Simulation summary

compound & space group & case & theory & remark & result \\
\hline
ScIn$_{2}$GaO$_{6}$ & R3 & - & HSE & - & calculated direct band gap 4.181 eV \\
ZrMoN$_{2}$ & P$\bar{3}$m1 & +2% uniaxial strain along [1-100] & LDA & - & average DOS within approximately ±0.2 eV of the Fermi level 0.335 states/eV per atom; average Fermi velocity 3.421 10⁵ m/s; E(ε) − E(0) 5.254 meV atom⁻¹; uniaxial stress σ (positive in tension) 7.869 GPa \\
CrCo$_{2}$BSb & Cmcm & - & GGA-PBE & - & net magnetization 0.63 Bohr magnetons per atom \\
Cs2Pb2Cl3Br3 & P-4m2 & +3% biaxial strain in the (001) plane, other dimensions held & GGA-PBE & - & reciprocal of the direction-averaged inverse hole effective mass 0.227 m₀; half-trace of the in-plane stress tensor (compression negative) 1.311 GPa \\
Mn$_{2}$STe & R3m & +0.75% shear strain between [0001] and [11-20] & revTPSS & - & average DOS within approximately ±0.2 eV of the Fermi level 0.362 states/eV per atom; average Fermi velocity 1.903 10⁵ m/s; spin polarization near the Fermi level -45.56 %; maximum site-projected spin moment 4.369 μ_B \\
LaGa$_{3}$B$_{4}$O$_{12}$ & R32 & - & SevenNet-l3i5 (machine-learned potential) & - & heat of formation -2.37 eV/atom \\
KSc$_{2}$AgS$_{4}$ & P2/m & on the lattice of KSc2AgSe4 & GGA-PBEsol & - & reciprocal of the direction-averaged inverse hole effective mass 0.499 m₀ \\
TiWMoC2 & R3m & - & GGA-PBE & - & average DOS within approximately ±0.2 eV of the Fermi level 0.685 states/eV per atom; Drude ħω_p (rms average over x, y and z) 3.692 eV; Drude plasma frequency for light polarized in the basal plane 3.578 eV; Drude plasma frequency for light polarized along c 3.910 eV; product of resistivity and electron mean free path, averaged over directions 10.72 10⁻¹⁶ Ω m²; bulk resistivity × MFP, basal plane 11.63 10⁻¹⁶ Ω m² \\
Tl$_{3}$AsSe$_{2}$S & Cm & -1.6% uniaxial strain along [001] & GGA-PBE & - & calculated direct band gap 0.869 eV \\
PtWSe$_{4}$ & P3m1 & - & TPSS & doubtful & average DOS within approximately ±0.2 eV of the Fermi level 0.189 states/eV per atom \\
Lu$_{5}$Cr$_{19}$C$_{6}$ & Cmmm & - & GGA-PBE & - & lattice parameter a 5.214 Å; b-axis lattice constant 8.713 Å; length of lattice vector c 16.56 Å \\
Ti$_{4}$Ir$_{7}$Co & C2/m & at 10 GPa & r²SCAN & - & volume 14.7 Å³/atom \\